Calculated properties

r²SCAN + T-matrix and Boltzmann transport gives Zr on C's site in 4H-SiC (space group P63mc) (4H polytype, quasi-cubic (k) C site, charge +2, Zr relaxed off the site, no free-carrier scattering, 1e20 defects/cm³, averaged over directions) (remark: this method missed its lab check on dopants that give free carriers; the defect's scattering is probably a little low) a κ$_{L}$ (300 K, defect IFC perturbation only) of 162 W m-1 K-1.